First-principles data

We ran MACE-MPA-0 (machine-learned potential) on MnFePd3Ni3 in P4mm and found that its lowest ω_opt(Γ) (< 0 if imaginary) is 110.4 cm-1.